Computed values

Calculations on NaNCO (R3m) with WC yield a direction-averaged hole mass m_h (harmonic mean) of 2.525 m_0. As measured, unstrained GaAs (F-43m) has a hole mass of 0.5 m_e (averaged). With PBE+D3, we obtain for zinc-blende GaAs (F-43m) (+1.5% shear strain between [110] and [001]) (remark: doubtful: the gap is so narrow that the bands may be inverted) a direction-averaged hole mass m_h (harmonic mean) of 0.044 m_0.